First-principles data

We ran HSE06 on CaSe4Sr in C2, monoclinic and found that its mean atomic volume is 27.7 Å3/atom.
We ran LDA on FeW5 in P4/mmm, tetragonal and found that its mean atomic volume is 14.6 Å3/atom.
We ran PBEsol on MgO6Zn5 in P-3m1, trigonal (uniaxial [0001] strain of +1%) and found that its mean atomic volume is 9.7 Å3/atom.
We ran HSE06 on ScInN2 in P4/nmm and found that its mean atomic volume is 11.9 Å3/atom.
When LiNbRhGa in F-43m is calculated with r²SCAN, the mean atomic volume is 14.2 Å3/atom.
When C5NbSi4 in I-4, tetragonal is calculated with HSE06, the mean atomic volume is 11.0 Å3/atom.
When TiNbWRu in Pmmm is calculated with r²SCAN, the mean atomic volume is 15.7 Å3/atom.
When ilmenite-type zinc metatitanate in R-3, rhombohedral (-1.2% equibiaxial strain in (0001)) is calculated with SG4, the mean atomic volume is 10.1 Å3/atom.